r2SCAN meta-GGA gives CuNiF7 (Imma) a volume per atom of 11.9 A^3/atom.

r2SCAN meta-GGA predicts that GaScO (P21/c, monoclinic) has a volume per atom of 14.2 A^3/atom.

r2SCAN meta-GGA gives WFeO3F3 (R3, rhombohedral) a volume per atom of 13.3 A^3/atom.

r2SCAN meta-GGA predicts that MoScAgO5 (P212121, orthorhombic) has a volume per atom of 14.1 A^3/atom.